Simulation summary

When the reaction HfCp(NMe2)3 → Hf(C5H5)(NMe2)2* + NMe2* (HfCp(NMe2)3 = (cyclopentadienyl)tris(dimethylamido)hafnium) at a full inhibitor layer of 3-hexyne (bound by hexyne → C6H9* + ½ H2; 3.2 per nm²), less one molecule per cell, on bare ruthenium(0001) (in-plane cell area 1.57 nm²) is calculated with rev-vdW-DF2//r2SCAN+rVV10 (remark: not checked against measurements), the apparent barrier (transition state vs. separated reactants) is 2.11 eV, the activation barrier from the adsorbed state is 2.76 eV, the change in transition-state energy on inhibition, inhibited minus uninhibited, most favourable site on each surface is 3.88 eV and the ΔE, separated reactants → adsorbed products is 1.09 eV.
When the reaction N-H* + Mo(MeCp)(CO)2(NO) → N-Mo(CO)2(NO)* + MeCpH (Mo(MeCp)(CO)2(NO) = dicarbonyl(methylcyclopentadienyl)(nitrosyl)molybdenum) at a full inhibitor layer of acetic acid (bound by AcOH + NH2* → C2H3O2* + NH3; 4.3 per nm²) on amorphous Si$_3$N$_4$ with surface densities of 4.3 NH$_2$ and 4.3 NH per nm² (in-plane cell area 1.16 nm²) is calculated with HSE06-D3(BJ)//r2SCAN+rVV10 (remark: not checked against measurements; its edge-sharing tetrahedra may be unusually reactive; one patch of a glass that a learned potential made; the slab has a lower form), the apparent barrier (transition state vs. separated reactants) is 2.10 eV, the activation barrier from the adsorbed state is 2.98 eV, the change in transition-state energy on inhibition, inhibited minus uninhibited, most favourable site on each surface is 1.62 eV, the ΔE, separated reactants → adsorbed products is 0.46 eV and the ΔE, separated reactants → separated products is 1.21 eV.
When the reaction [C4H7O]* + RuCp2 → C5H5* + [C4H7O]Ru(C5H5)* (RuCp2 = bis(cyclopentadienyl)ruthenium) at a full inhibitor layer of butanal (bound by butanal → C4H7O* + ½ H2; 5.6 per nm²) on TiN (100), bare (in-plane cell area 1.78 nm²) is calculated with r2SCAN+rVV10 (remark: not checked against measurements; from a constrained structure, not a true saddle), the apparent barrier (transition state vs. separated reactants) is 5.17 eV and the activation barrier from the adsorbed state is 5.80 eV.
When the reaction O-AlMe2* + OH → O-AlMe(OH)* + Me (ligand's substitution by a radical; following O-H* + AlMe3 → O-AlMe2* + CH4; the grafted Al is bonded to one O and one OH of the surface) on hydroxylated α-cristobalite SiO$_2$(101) (single silanols, 4.9 OH/nm²) (A$_{cell}$ = 1.63 nm²) is calculated with RPBE//r2SCAN+rVV10 (remark: not checked against measurements), the ΔE‡ relative to separated reactants is -2.06 eV, the reverse barrier (from an intermediate) is 0.17 eV and the overall barrier for reaction and desorption, taken as the largest uphill energy difference from any earlier to any later state is 0.09 eV.
We ran optB88-vdW//r2SCAN+rVV10 on the reaction HfCp2Me2 → Hf(C5H5)2Me* + Me* (HfCp2Me2 = bis(cyclopentadienyl)dimethylhafnium) at a full inhibitor layer of butylphosphonic acid (bound by BuPO3H2 → PC4H10O3* + ½ H2; 5.4 per nm²) on bare tungsten(110) (in-plane cell area 1.48 nm²) (remark: not checked against measurements; a surface atom is drawn up, over an unknown barrier; from a constrained structure, not a true saddle; its electronic state is in doubt; the inhibitors move aside, over an unknown barrier) and found that its apparent barrier (transition state vs. separated reactants) is 10.98 eV, its activation barrier from the adsorbed state is 11.75 eV and its change in transition-state energy on inhibition, inhibited minus uninhibited, most favourable site on each surface is 12.54 eV.
We ran r2SCAN+rVV10 on the reaction [C5H7O2]* + WCl5 → Cl* + [C5H7O2]WCl4 at a full inhibitor layer of acetylacetone (enol) (bound by Hacac + OH* → C5H7O2* + H2O; 3.6 per nm²) on a-Al$_2$O$_3$ with a surface OH coverage of 7.2 per nm² (in-plane cell area 1.11 nm²) (remark: not checked against measurements; from a constrained structure, not a true saddle; one patch of a glass that a learned potential made; the slab has a lower form; the true top may be higher) and found that its apparent barrier (transition state vs. separated reactants) is 2.39 eV and its activation barrier from the adsorbed state is 3.06 eV.
We ran optB88-vdW//r2SCAN+rVV10 on the reaction O-[C4H12NSi]* + HfCp2Cl2 → O-Hf(C5H5)2Cl* + [C4H12NSi]Cl (HfCp2Cl2 = dichlorobis(cyclopentadienyl)hafnium) at a full inhibitor layer of bis(dimethylamino)dimethylsilane (bound by SiMe2(NMe2)2 + H* → SiC4H12N* + C2H7N; 1.7 per nm²) on a-HfO$_2$ with a surface OH coverage of 6.7 per nm² (in-plane cell area 1.19 nm²) (remark: not checked against measurements; from a constrained structure, not a true saddle; one patch of a glass that a learned potential made) and found that its apparent barrier (transition state vs. separated reactants) is 2.78 eV and its activation barrier from the adsorbed state is 3.67 eV.